[HSE06 hybrid DFT] (TaxNb1−x)2O5 (x = 0.375) [C2/c], disordered solid solution: energy gap E_g from the VBM to the CB valley at k ≈ (0.17, 0.44, −0.08) = 4.32 eV, gap from the valence-band maximum to the conduction-band edge at zone-boundary k = (0.5, 0.5, 0) = 4.34 eV, energy gap E_g from the VBM to the CB valley at k ≈ (0, 0.56, 0) = 4.34 eV, gap from the valence-band maximum to the conduction-band edge at zone-boundary k = (1, 0, 0) = 4.44 eV
[HSE06 hybrid DFT] Cu2ZnGe0.375Sn0.625S4 [I-42m], random alloy: gap from the valence-band maximum to the conduction-band edge at zone-boundary k = (0.5, 0.5, 0) = 1.66 eV
[HSE06 hybrid DFT] WxMo1−xS2 (x = 0.238) [P63/mmc], disordered solid solution: energy gap E_g from the VBM to the CB valley at k ≈ (0.17, 0.17, 0) = 1.51 eV
[HSE06 hybrid DFT] Cu2Zn0.5Mg0.5SiSe4 [Pmn21], disordered solid solution: energy gap E_g from the VBM to the CB valley at k ≈ (0, 0, 0.4) = 2.27 eV
[HSE06 hybrid DFT] Al3.778B0.222C3 [R-3m], disordered solid solution: gap from the valence-band maximum to the conduction-band edge at zone-boundary k = (0, 0.5, 1) = 2.27 eV
[HSE06 hybrid DFT] Te0.75Se0.25O3 [R-3c], random alloy: energy gap E_g from the VBM to the CB valley at k ≈ (0.11, 0, 0.22) = 2.76 eV
[HSE06 hybrid DFT] (BixAs1−x)2S3 (x = 0.9375) [Pnma], disordered solid solution: energy gap E_g from the VBM to the CB valley at k ≈ (0, 0.26, 0) = 2.15 eV, gap from the valence-band maximum to the conduction-band edge at zone-boundary k = (0.5, 0, 0.5) = 2.26 eV
[HSE06 hybrid DFT] HfxZr1−xSe3 (x = 0.75) [P21/m], disordered solid solution: gap from the valence-band maximum to the conduction-band edge at zone-boundary k = (0.5, 0, −0.5) = 1.03 eV, gap from the valence-band maximum to the conduction-band edge at zone-boundary k = (0, 0, 0.5) = 1.33 eV
[HSE06 hybrid DFT] Ba2Sn0.389Zr0.611O4 [I4/mmm], random alloy: band gap to the lowest conduction state at the zone centre (Γ) = 5.29 eV
[HSE06 hybrid DFT] GeS1−xSex (x = 0.75) [Pnma], disordered solid solution: energy gap E_g from the VBM to the CB valley at k ≈ (0, 0.36, 0) = 1.49 eV, energy gap E_g from the VBM to the CB valley at k ≈ (0, 0.48, 0.09) = 1.53 eV, energy gap E_g from the VBM to the CB valley at k ≈ (0, 0.38, 0.22) = 1.54 eV
[HSE06 hybrid DFT] ScxBi1−xVO4 (x = 0.125) [I41/amd], disordered solid solution: band gap to the lowest conduction state at the zone centre (Γ) = 4.11 eV
[HSE06 hybrid DFT] GaSe1−xSx (x = 0.104) [P63/mmc], disordered solid solution: energy gap E_g (VBM → CB at M) = 1.99 eV, K-point conduction-band edge measured from the valence-band top = 2.18 eV
[HSE06 hybrid DFT] HfxZr1−xSiO4 (x = 0.375) [I41/amd], disordered solid solution: energy gap E_g from the VBM to the CB valley at k ≈ (0.53, 0.43, 0.47) = 6.60 eV, gap from the valence-band maximum to the conduction-band edge at zone-boundary k = (0.5, 0.5, 0) = 6.60 eV, energy gap E_g from the VBM to the CB valley at k ≈ (0, 0, 0.16) = 6.91 eV
[HSE06 hybrid DFT] ZnGeAsP [I-42d], disordered solid solution: energy gap E_g from the VBM to the CB valley at k ≈ (0.14, 0, 1) = 1.69 eV
[HSE06 hybrid DFT] CuIn0.1Sc0.9O2 [R-3m], random alloy: gap from the valence-band maximum to the conduction-band edge at zone-boundary k = (0.5, 0, 0.5) = 3.65 eV
[HSE06 hybrid DFT] MgWxMo1−xO4 (x = 0.65) [P2/c], disordered solid solution: energy gap E_g from the VBM to the CB valley at k ≈ (0, 0.34, 0) = 4.35 eV, energy gap E_g from the VBM to the CB valley at k ≈ (0.26, 0.36, −0.25) = 4.55 eV, energy gap E_g from the VBM to the CB valley at k ≈ (0.4, 0.29, 0.11) = 4.56 eV, band gap to the lowest conduction state at the zone centre (Γ) = 4.56 eV, energy gap E_g from the VBM to the CB valley at k ≈ (0.5, 0.44, 0) = 4.59 eV